[harmonic transition-state theory on RPBE//rev-vdW-DF2] NO* + * → N* + O* on Al-terminated RuAl(100), with * a surface site: log10 of the forward rate constant in s⁻¹ (200 °C) = 12.8, log10 of the forward rate constant in s⁻¹ (300 °C) = 12.8, log10 of the forward rate constant in s⁻¹ (400 °C) = 12.8, log10 of the backward rate constant in s⁻¹ (300 °C, per site at unit coverages) = -4.2